With GGA-PBEsol, we obtain for the Sc-Ru compound Sc3Ru (space group I-42m, no. 121) a lowest plasma frequency of any direction of 1.34 eV, a highest plasma frequency of any direction of 1.63 eV, a root-mean-square Fermi velocity of 1.07 10⁵ m/s, a resistivity times mean free path of 28.6 10⁻¹⁶ Ω m², a resistivity times mean free path, along the best axis of 22.4 10⁻¹⁶ Ω m² and a resistivity times mean free path, along the worst axis of 33.2 10⁻¹⁶ Ω m². With GGA-PBEsol, we obtain for NbGeSb (space group P4/nmm, no. 129) a lowest plasma frequency of any direction of 2.15 eV, a highest plasma frequency of any direction of 2.24 eV, a root-mean-square Fermi velocity of 3.72 10⁵ m/s, a resistivity times mean free path of 41.8 10⁻¹⁶ Ω m², a resistivity times mean free path, along the best axis of 38.7 10⁻¹⁶ Ω m² and a resistivity times mean free path, along the worst axis of 49.8 10⁻¹⁶ Ω m². Calculations on Co2MnAl (space group Fm-3m) with r²SCAN yield a lowest plasma frequency of any direction of 2.20 eV, a highest plasma frequency of any direction of 2.20 eV, a root-mean-square Fermi velocity of 2.32 10⁵ m/s, a resistivity times mean free path of 26.6 10⁻¹⁶ Ω m², a resistivity times mean free path, along the best axis of 26.6 10⁻¹⁶ Ω m² and a resistivity times mean free path, along the worst axis of 26.6 10⁻¹⁶ Ω m². With GGA-PBEsol, we obtain for yttrium iridium iodide (Y4IrI5) (space group C2/m, no. 12) a lowest plasma frequency of any direction of 0.79 eV, a highest plasma frequency of any direction of 1.48 eV, a root-mean-square Fermi velocity of 1.97 10⁵ m/s, a resistivity times mean free path of 88.6 10⁻¹⁶ Ω m², a resistivity times mean free path, along the best axis of 52.3 10⁻¹⁶ Ω m² and a resistivity times mean free path, along the worst axis of 149.5 10⁻¹⁶ Ω m². Calculations on the K-Ag-Cd compound K2Ag2Cd (space group R-3m, no. 166) with r²SCAN yield a lowest plasma frequency of any direction of 3.14 eV, a highest plasma frequency of any direction of 5.39 eV, a root-mean-square Fermi velocity of 8.73 10⁵ m/s, a resistivity times mean free path of 19.9 10⁻¹⁶ Ω m², a resistivity times mean free path, along the best axis of 16.5 10⁻¹⁶ Ω m² and a resistivity times mean free path, along the worst axis of 33.8 10⁻¹⁶ Ω m². Calculations on Ba2Au2SiAs (space group P-6m2) with r²SCAN yield a lowest plasma frequency of any direction of 0.33 eV, a highest plasma frequency of any direction of 3.86 eV, a root-mean-square Fermi velocity of 4.30 10⁵ m/s, a resistivity times mean free path of 29.1 10⁻¹⁶ Ω m², a resistivity times mean free path, along the best axis of 19.7 10⁻¹⁶ Ω m² and a resistivity times mean free path, along the worst axis of 620.6 10⁻¹⁶ Ω m². Calculations on the Sc-Pt compound Sc5Pt2 (space group C2/c, no. 15) with GGA-PBE yield a lowest plasma frequency of any direction of 1.71 eV, a highest plasma frequency of any direction of 1.80 eV, a root-mean-square Fermi velocity of 1.31 10⁵ m/s, a resistivity times mean free path of 23.3 10⁻¹⁶ Ω m², a resistivity times mean free path, along the best axis of 22.6 10⁻¹⁶ Ω m² and a resistivity times mean free path, along the worst axis of 23.8 10⁻¹⁶ Ω m². With r²SCAN, we obtain for lithium germanide (LiGe) (space group I4mm, no. 107) a lowest plasma frequency of any direction of 2.48 eV, a highest plasma frequency of any direction of 10.25 eV, a root-mean-square Fermi velocity of 13.14 10⁵ m/s, a resistivity times mean free path of 9.6 10⁻¹⁶ Ω m², a resistivity times mean free path, along the best axis of 6.7 10⁻¹⁶ Ω m² and a resistivity times mean free path, along the worst axis of 74.0 10⁻¹⁶ Ω m². With r²SCAN, we obtain for Sc2BC2 (space group I4/mmm, no. 139) a lowest plasma frequency of any direction of 2.94 eV, a highest plasma frequency of any direction of 5.34 eV, a root-mean-square Fermi velocity of 4.48 10⁵ m/s, a resistivity times mean free path of 15.6 10⁻¹⁶ Ω m², a resistivity times mean free path, along the best axis of 10.5 10⁻¹⁶ Ω m² and a resistivity times mean free path, along the worst axis of 20.6 10⁻¹⁶ Ω m². Calculations on PrRh3B2 (space group P6/mmm) with GGA-PBEsol yield a lowest plasma frequency of any direction of 3.25 eV, a highest plasma frequency of any direction of 7.11 eV, a root-mean-square Fermi velocity of 4.72 10⁵ m/s, a resistivity times mean free path of 10.4 10⁻¹⁶ Ω m², a resistivity times mean free path, along the best axis of 5.1 10⁻¹⁶ Ω m² and a resistivity times mean free path, along the worst axis of 21.5 10⁻¹⁶ Ω m². Calculations on zirconium telluride (Zr3Te) (space group I-4, no. 82) with GGA-PBEsol yield a lowest plasma frequency of any direction of 1.36 eV, a highest plasma frequency of any direction of 1.39 eV, a root-mean-square Fermi velocity of 1.43 10⁵ m/s, a resistivity times mean free path of 40.2 10⁻¹⁶ Ω m², a resistivity times mean free path, along the best axis of 38.3 10⁻¹⁶ Ω m² and a resistivity times mean free path, along the worst axis of 41.2 10⁻¹⁶ Ω m². With GGA-PBE, we obtain for thorium palladium selenide (Th2Pd2Se) (space group I4/mmm, no. 139) a lowest plasma frequency of any direction of 0.90 eV, a highest plasma frequency of any direction of 4.25 eV, a root-mean-square Fermi velocity of 5.08 10⁵ m/s, a resistivity times mean free path of 21.8 10⁻¹⁶ Ω m², a resistivity times mean free path, along the best axis of 15.1 10⁻¹⁶ Ω m² and a resistivity times mean free path, along the worst axis of 208.5 10⁻¹⁶ Ω m². With GGA-PBEsol, we obtain for lithium palladium hydride (Li3PdH3) (space group P4/mmm, no. 123) a lowest plasma frequency of any direction of 0.48 eV, a highest plasma frequency of any direction of 3.10 eV, a root-mean-square Fermi velocity of 6.30 10⁵ m/s, a resistivity times mean free path of 50.0 10⁻¹⁶ Ω m², a resistivity times mean free path, along the best axis of 33.9 10⁻¹⁶ Ω m² and a resistivity times mean free path, along the worst axis of 978.1 10⁻¹⁶ Ω m². With GGA-PBE, we obtain for lithium gallium germanide (Li2GaGe) (space group Fm-3m, no. 225) a lowest plasma frequency of any direction of 7.92 eV, a highest plasma frequency of any direction of 7.92 eV, a root-mean-square Fermi velocity of 11.71 10⁵ m/s, a resistivity times mean free path of 9.5 10⁻¹⁶ Ω m², a resistivity times mean free path, along the best axis of 9.5 10⁻¹⁶ Ω m² and a resistivity times mean free path, along the worst axis of 9.5 10⁻¹⁶ Ω m². Calculations on barium germanide (BaGe3) (space group P63/mmc, no. 194) with r²SCAN yield a lowest plasma frequency of any direction of 2.47 eV, a highest plasma frequency of any direction of 9.47 eV, a root-mean-square Fermi velocity of 11.05 10⁵ m/s, a resistivity times mean free path of 18.4 10⁻¹⁶ Ω m², a resistivity times mean free path, along the best axis of 8.2 10⁻¹⁶ Ω m² and a resistivity times mean free path, along the worst axis of 48.6 10⁻¹⁶ Ω m². With GGA-PBE, we obtain for calcium nickel gallium germanide (Ca3NiGa3Ge2) (space group P-62m, no. 189) a lowest plasma frequency of any direction of 2.95 eV, a highest plasma frequency of any direction of 3.47 eV, a root-mean-square Fermi velocity of 5.22 10⁵ m/s, a resistivity times mean free path of 25.4 10⁻¹⁶ Ω m², a resistivity times mean free path, along the best axis of 24.1 10⁻¹⁶ Ω m² and a resistivity times mean free path, along the worst axis of 28.4 10⁻¹⁶ Ω m².